* hexagonal Cs$_{3}$Al$_{2}$H$_{3}$F$_{6}$ (P6$_{3}$/m): DFT (PBEsol) change of the gap with temperature near 300 K at a fixed lattice -1.803 meV/K, electronic permittivity in PBEsol 1.90, static permittivity in PBEsol 4, mean energy of the polar phonons in PBEsol 31 meV
* Pb₇LaGdTh₇Cl₄₈ (P3): r2SCAN+rVV10 bulk modulus 20 GPa
* trigonal LaZnAsTe (P3m1): r2SCAN+rVV10 density 5.95 g/cm³, energy above competing phases 94 meV/atom, cohesive energy 3.98 eV/atom
* YScCoRuGa2 (Pmc21): r2SCAN meta-GGA density 6.79 g/cm³, energy above competing phases 76 meV/atom, cohesive energy 4.66 eV/atom, states at Fermi level 0.70 per eV per atom
* NaCu4Cd2Ga5 (P4/mbm), (110) surface: r2SCAN meta-GGA work function 3.81 eV
* monoclinic lanthanum vanadate (P2$_{1}$/c): r2SCAN meta-GGA density 5.05 g/cm³, energy above competing phases 10 meV/atom, cohesive energy 6.59 eV/atom
* tetragonal Mg$_{3}$Ru$_{2}$ (P4/mbm): r2SCAN meta-GGA largest atomic moment 0.75 μB, magnetisation 0.20 T, size of the spin polarisation at Fermi level 10 %, lead of parallel spins over the best other order 13 meV per magnetic atom
* Ga11AlO18 (Cm): r2SCAN+rVV10 volume 10.3 Å³ per atom
* monoclinic Sr$_{5}$CaIr$_{4}$O$_{18}$ (Pc): r2SCAN meta-GGA bulk modulus 44 GPa
* monoclinic InGaTe$_{3}$ (Cc): r2SCAN+rVV10 net magnetic moment 0.00 μB per atom
* BaMg2GaAlN4 (P2/m): r2SCAN meta-GGA net magnetic moment 0.00 μB per atom
* Li4MgPd4Cu (Cmmm), (010) surface, sites: 2: RPA, on RPBE's structures (remark: relaxed again to a volume 9% larger than its try's) adsorption energy of H in the RPA -0.32 eV, adsorption energy of CO in the RPA -0.29 eV, adsorption energy of H less that of CO in the RPA -0.03 eV
* triclinic Na$_{2}$Ir(OH)$_{6}$ (P$\bar{1}$): r2SCAN+rVV10 density 4.37 g/cm³, energy above competing phases 11 meV/atom, cohesive energy 3.96 eV/atom
* KHf2N3 (P-3m1): r2SCAN meta-GGA mean surface energy of the equilibrium shape 1.07 J/m², share of the equilibrium shape on its main form of face 62 %, flatness of the equilibrium shape 1.55, elongation of the equilibrium shape 1, sphericity of the equilibrium shape 0.83, formation energy of a 5 nm particle -1.476 eV per atom
* Lu2BeO4 (Pnma): HSE06 hybrid DFT computed band gap 5.46 eV
* orthorhombic CaLu$_{2}$HfSe$_{6}$ (Cmcm): r2SCAN meta-GGA volume 28.2 Å³ per atom
* RuZn2H6 (R-3): r2SCAN meta-GGA volume 9.3 Å³ per atom
* orthorhombic Zr$_{15}$N$_{16}$ (Pmma): r2SCAN meta-GGA computed band gap 0.00 eV
* Pb3TiO8 (P2/c): r2SCAN+rVV10 formation energy -1.61 eV per atom
* hexagonal rhodium monoboride(11$\bar{2}$3) (P6$_{3}$/mmc): r2SCAN+rVV10 work function 4.98 eV
* LiMg6Ni (I4/mmm), (114) surface, no spin: r2SCAN meta-GGA surface energy 0.85 J/m²
* monoclinic Rb$_{5}$Ce$_{2}$GdS$_{8}$ (C2/m): r2SCAN+rVV10 volume 29.4 Å³ per atom
* orthorhombic WNiB(112) (Pnma), no spin: r2SCAN meta-GGA work function 4.99 eV
* orthorhombic Rb$_{3}$TaTe$_{4}$ (Pnma): r2SCAN+rVV10 net magnetic moment 0.00 μB per atom